- Mg2Al4ZrSiN8 (P1): r2SCAN V/N 11.2 A^3/atom
- CdSnAs$_{2}$ (cadmium tin arsenide) (Pna2$_{1}$): r2SCAN+rVV10 (remark: without spin-orbit coupling) calculated E$_{gap}$ 0.07 eV; vs experimental value: CdSnAs2 (chalcopyrite, I-42d): band gap = 0.26 eV
- Cs4Zn3CrO8 (P-4), (101) surface, no spin: r2SCAN (remark: may be polar) surface energy per unit area 0.31 J m-2
- Al$_{2}$WAs$_{4}$ (Pmn2$_{1}$): r2SCAN+rVV10 ρ$_{calc}$ 5.99 g cm⁻³, E$_{hull}$ (compound itself excluded from the hull) 97 meV atom⁻¹, cohesive energy 4.31 eV/atom
- Cu$_{5}$Fe$_{3}$ (P2$_{1}$/m): r2SCAN calculated E$_{gap}$ 0.00 eV
- WCuNO$_{6}$ (P-1): r2SCAN+rVV10 formation energy from the elements -1.27 eV/atom
- CrSi3 (Fddd): r2SCAN net spin moment 0.00 μ_B/atom
- InCu$_{6}$ (P3m1): r2SCAN ρ$_{calc}$ 9.11 g cm⁻³, E$_{hull}$ (compound itself excluded from the hull) 19 meV atom⁻¹, cohesive energy 3.68 eV/atom, electronic DOS g(E$_{F}$) 0.26 per eV per atom
- RuAg$_{3}$Cl$_{6}$ (P2$_{1}$/c): r2SCAN+rVV10 ρ$_{calc}$ 5.09 g cm⁻³, E$_{hull}$ (compound itself excluded from the hull) 11 meV atom⁻¹, cohesive energy 3.13 eV/atom
- Ga$_{2}$MoAs$_{4}$ (P-6m2): r2SCAN maximum on-site magnetic moment 0.64 μ_B, saturation magnetic polarisation J$_{s}$ 0.00 T, magnetic energy difference ΔE = E$_{other}$ − E$_{FM}$ (lowest-energy other order) -11 meV per magnetic atom
- VTiAgO$_{5}$ (C2/m): r2SCAN ρ$_{calc}$ 4.91 g cm⁻³, E$_{hull}$ (compound itself excluded from the hull) 27 meV atom⁻¹, cohesive energy 5.68 eV/atom
- AgSbTeS (C2/m): vdW-DF3-opt2 net spin moment 0.00 μ_B/atom
- GaPdAg$_{3}$O$_{4}$ (P-3m1): r2SCAN maximum on-site magnetic moment 0.37 μ_B, saturation magnetic polarisation J$_{s}$ 0.00 T, unsigned degree of spin polarisation at E$_{F}$ 0.00 %, magnetic energy difference ΔE = E$_{other}$ − E$_{FM}$ (lowest-energy other order) -6 meV per magnetic atom
- WN$_{2}$ (tungsten dinitride) (P-6m2): PBEsol net spin moment 0.00 μ_B/atom
- Ni$_{2}$C (P-3m1): r2SCAN (remark: the magnetic order is undecided) maximum on-site magnetic moment 0.87 μ_B, saturation magnetic polarisation J$_{s}$ 0.58 T, unsigned degree of spin polarisation at E$_{F}$ 73 %, magnetic energy difference ΔE = E$_{other}$ − E$_{FM}$ (lowest-energy other order) 0.0 meV per magnetic atom
- InMgSr (Pnma), spin-paired calculation: r2SCAN V/N 30.5 A^3/atom